NiAu5In4 (C2/m), (110) surface, 11.8 Å film by MACE-MPA-0 (machine-learned potential) → surface energy 0.59 J/m2
(11-20) RbLaS2 surface (R-3m, #166), slab thickness = 6.4 Å by r²SCAN → electron affinity 1.88 eV
Pt3Ni2Au (P4/mmm), (110) surface, 5.8 Å film by r²SCAN → net magnetic moment 0.55 μB/atom
BaAg4Zn4 (I4/m, #87) by r²SCAN+SOC → density of states within about 0.2 eV of the Fermi level 0.359 states/eV per atom
W2TiMoSi4 (Pmm2, #25) by GGA-PBEsol → density of states within about 0.4 eV of the Fermi level 0.530 states/eV per atom
Sc4VFe3O12 (P-1) by GGA-PBEsol (remark: doubtful) → formation energy -2.57 eV/atom
(110) BaZnIn4 surface (Cmcm, #63), slab thickness = 4.5 Å by HSE → work function 3.35 eV
ordered Hf0.75Zr0.25Cl2 (Cm, #8) by DFT-LDA (remark: doubtful) → mean electron effective mass 0.52 m_e
ZrAu3Al2 (P63/mmc, #194) by GGA-PBEsol → density of states within about 0.4 eV of the Fermi level 0.422 states/eV per atom
(001) clinopyroxene NaScGe2O6 surface, slab thickness = 8.0 Å by r²SCAN+D3(BJ)-ATM → electron affinity 3.74 eV
Zr2Pd2Ag2InAl (P-4m2, #115), neutral In monovacancy (VIn), 32-atom cell, chemical potentials of the pure elements by WC (remark: doubtful: it includes the strain energy of another functional's geometry) → formation energy 3.03 eV
hexagonal BaFeO3, K incorporated on the Ba sublattice (KBa) (site 2 of 2), 1/6 substitution by GGA-PBEsol → substitution energy 3.81 eV
(010) TiIr2 surface (Cmmm, #65), slab thickness = 5.9 Å by PBEsol+DMFT → largest lasting moment of a d shell in the paramagnet 0.073 μB, largest instantaneous moment of a d shell 1.568 μB, mass enhancement of the quasiparticles 1.046
(001) BaPdIn surface (C2/m, #12), slab thickness = 17.1 Å by GGA-PBEsol → work function 2.32 eV
CaNi5Al7 (Imm2), neutral Al-on-Ni antisite (next to 6 Al and 4 Ni), 26-atom cell by GGA-PBEsol → density of states within about 0.4 eV of the Fermi level 0.407 states/eV per atom
Ta7NbC4 (Pm) by AM05 (remark: doubtful: it includes the strain energy of another functional's geometry) → energy of mixing from Nb2C and Ta2C in the Pnma structure 3.250 meV/atom